Computed values

compound & space group & system & theory & result \\
\hline
AgTaO$_{3}$ (11-20) & R-3c, #167 & 5.5 Å thick film & r2SCAN & electron affinity 3.12 eV \\
ScGeSbTe4 & R3m & - & LDA & formation energy -0.32 eV per atom \\
Ti4VCrC4 & P-1 & B substituting for C (next to 2 Cr, 3 Ti and 1 V), 1 in 12 & PET-OMat-S (machine-learned potential) & substitution energy 0.61 eV \\
graphite (C) & P6$_{3}$/mmc, #194 & ultrathin sheet, number of layers: 2 & rVV10 & cleavage energy 0.47 J/m² \\
WSeTe & P6$_{3}$mc, #186 & ultrathin sheet, 1 monolayer & HSE06@PBE & calculated smallest direct gap 2.016 eV \\
Hf$_{5}$SiN$_{8}$ & R-3m, #166 & - & PBEsol & density 10.04 g/cm³; mean distance to the nearest neighbour 2.028 Å; lattice constant a 6.311 Å; lattice constant c 14.86 Å; mean distance from Hf to its 4 nearest neighbours 2.118 Å \\
SiGe$_{7}$ & P-43m, #215 & - & PBE & transverse speed of sound in a polycrystal 3.156 km/s; elastic Debye temperature 361.9 K \\
Si$_{7}$Ge$_{6}$Sn & Cm, #8 & boron replacing silicon (site 6 of 7), 1/21 substitution & PET-OMat-S (machine-learned potential) & substitution energy 0.86 eV \\